{"formula": "W7HgTeSe", "sg": "P4/nmm", "xc": "r²SCAN+rVV10", "K0 [GPa]": 87}
{"formula": "Ni8N", "sg": "Pmma", "xc": "r2SCAN", "K0 [GPa]": 209}
{"formula": "CaRe9Ru50", "sg": "P-62m", "xc": "r2SCAN", "K0 [GPa]": 330}
{"formula": "IrCu3H", "sg": "Imma", "xc": "r2SCAN", "K0 [GPa]": 197}